Calculated properties

Calculations on a 2D form of ordered InSe0.5S0.5 [Pmn21, No. 31] (3L) with r²SCAN+D3(BJ) yield an ionization energy of 5.96 eV.